Calculations on Sr2CuZn2P3 (P63/mmc) with r2SCAN + SOC (remark: The undoped crystal's own electrons and holes change the coefficient by 10 μV/K or more up to 10¹⁹ per cm³ at 600 K and up to 10²⁰ at 900 K, and the second set's often at heavier doping and lower temperature too. Those values hang on the gap, and on giving electrons and holes the same relaxation time. r2SCAN usually makes a gap too narrow. HSE06 gives these bands a gap of 0.81 eV) yield an intrinsic σ/τ along c at room temperature of 0.0020 ×10¹⁸ per Ω m s and an intrinsic σ/τ along c at 600 K of 0.14 ×10¹⁸ per Ω m s. Calculations on the Cu (001)–SiO2 (111) (α-cristobalite structure) interface with r2SCAN+rVV10 (remark: this method failed a lab check: a work of adhesion's change between two substrates) yield an interfacial cleavage energy of 0.31 J/m², an adhesion work (no more than twice the surface energy of the metal) of 0.31 J/m² and a θ_c of 148 deg. In the lab, Cu on SiO2 shows a work of adhesion of 0.5 J/m² (1423 K, liquid metal, contact angle). Calculations on Mo2CrB2 (Immm) with r2SCAN + SOC yield a MAE per unit volume of 0.057 MJ/m³, a MAE of 0.019 meV per magnetic atom and a spin magnetization μ₀M of 0.05 T. Calculations on Fe2CoRuP2 (Pmc21) with r2SCAN + SOC yield a MAE per unit volume of 0.35 MJ/m³, a MAE of 0.050 meV per magnetic atom, an anisotropy field B_a of 1.2 T, a dimensionless magnetic hardness (κ) of 0.90 and an upper limit of the energy product of 108 kJ/m³. Calculations on the 197Au Mössbauer spectrum of Sc4Pd2AgAu (R-3m) with r2SCAN yield a quadrupole splitting ΔE_Q of Au of 0.28 mm/s, a gold electric field gradient (V_zz) of 2.64 ×10²¹ V/m² and a gold electric field gradient (EFG) asymmetry parameter of 0.00. With r2SCAN+U+rVV10 shifted to the HSE06 gap, we obtain for CaFeCl6 (C2/c) a computed absorption onset relative to the band gap of 0.07 eV, a threshold energy for direct absorption of 10 per micrometer of 1.95 eV, a direct absorption coefficient at 589 nm of 20 per μm and an ideal PCE at 0.5 μm absorber thickness (direct transitions only) of 27.2 %. Calculations on Ra2HgSb2 (Ibam) with r2SCAN+rVV10 yield a mercury electric field gradient (V_zz) of 3.19 ×10²¹ V/m², a mercury electric field gradient (EFG) asymmetry parameter of 0.32, a magnitude of e²qQ/h at the Hg site of 29.8 MHz and a highest Hg NQR frequency of 15.2 MHz. Calculations on Nb3AuSn (P21/m) with r2SCAN yield a gold electric field gradient (V_zz) of -13.9 ×10²¹ V/m², a gold electric field gradient (EFG) asymmetry parameter of 0.17, a magnitude of e²qQ/h at the Au site of 184 MHz and a highest Au NQR frequency of 92.5 MHz. With r2SCAN with HSE06 band edges, we obtain for the O_i defect in lithium tantalate (Pnma) (remark: further charges may be stable) a (0/2+) thermodynamic transition level above the valence band edge of 1.09 eV and a (0/2+) thermodynamic transition level below the conduction band edge of 3.15 eV. With r2SCAN, we obtain for the 193Ir Mössbauer spectrum of Ni2IrSn (P4/mmm) a quadrupole splitting ΔE_Q of Ir of -2.68 mm/s, an iridium electric field gradient (V_zz) of -17.4 ×10²¹ V/m² and an iridium electric field gradient (EFG) asymmetry parameter of 0.00. Calculations on p-type conduction in barium hexafluoronickelate(IV) (R-3m) with HSE06 + SOC yield a S (900 K, doping 1e+18 cm⁻³) of 835 μV/K, a S (900 K, doping 1e+19 cm⁻³) of 637 μV/K, a S (900 K, doping 1e+20 cm⁻³) of 439 μV/K and a S (900 K, doping 1e+21 cm⁻³) of 247 μV/K. Calculations on Ba3MnGe2O8 (P-3m1) with r2SCAN + SOC yield a MAE per unit volume of 0.0062 MJ/m³ and a MAE of 0.0083 meV per magnetic atom. With r2SCAN, we obtain for the 197Au Mössbauer spectrum of LaAuGa2 (Cmcm) a quadrupole splitting ΔE_Q of Au of 0.19 mm/s, a gold electric field gradient (V_zz) of 1.74 ×10²¹ V/m² and a gold electric field gradient (EFG) asymmetry parameter of 0.20. With r2SCAN+rVV10, we obtain for Ta2Sb5S12 (C2/m) a hydrostatic bulk modulus of 20.8 GPa and an A^U of 11. With r2SCAN + SOC, we obtain for KCrVCl6 (P-31c) a m_L(Cr) with spins along the c direction of -0.016 Bohr magnetons and a μ_orb of Cr (spins ∥ [1 −1 0]) of -0.017 Bohr magnetons. With G0W0 and the Bethe-Salpeter equation, for the lowest exciton, which may be dark or indirect, we obtain for indium vanadate (Cmcm) (on the r2SCAN structure) a computed E_g,opt of 3.91 eV.